DFT results

Q: What does GGA-PBE give for Rb2MnCrO4 [I-4, tetragonal]?
A: The maximum local moment m_max is 3.63 μ_B and the magnetic polarization J is 0.25 T.

Q: What does GGA-PBE give for lithium trifluoroberyllate [C222_1, orthorhombic]?
A: The formation energy per atom is -3.13 eV atom⁻¹.
Measurements on LiBeF3 (phase not stated) find a formation enthalpy of -394.5 kcal/mol, or -3.421 eV/atom (298 K).

Q: What does r²SCAN give for Fe2MnAl [I4/mmm, tetragonal]?
A: The magnitude of the spin polarization at the Fermi level is 0.0 %.

Task: estimate the r²SCAN+U+rVV10 result for Li11Mn2Cl15 [Immm].
Answer: density 2.35 g cm⁻³

Task: estimate the HSE result for KBaLaI6 [Fdd2, orthorhombic].
Answer: calculated min. direct gap 4.62 eV

Q: What does HSE give for CsHg2AuI6 [P1, triclinic]?
A: The calculated min. direct gap is 2.82 eV.

Task: estimate the r²SCAN+U result for Sr2CoTcO5 [Pnma, orthorhombic].
Answer: calculated band gap 1.52 eV

Task: estimate the r²SCAN+U result for Fe4CrO8 [Cm, monoclinic].
Answer: calculated band gap 0.63 eV

Task: estimate the r²SCAN+U result for Fe3CrO6 [Cc, monoclinic].
Answer: maximum local moment m_max 3.86 μ_B, magnetic polarization J 0.00 T and min(E_non-FM) − EFM -165.2 meV per magnetic atom

Q: What does r²SCAN give for Be4AlS5 [I-4, tetragonal]?
A: The volume is 15.2 Å3/atom.

Task: estimate the GGA-PBE result for Sc3NiC4 [Immm, orthorhombic].
Answer: bulk modulus K 174 GPa

Task: estimate the r²SCAN result for NaSnSb [P3m1, trigonal].
Answer: magnetization M 0.00 Bohr magnetons per atom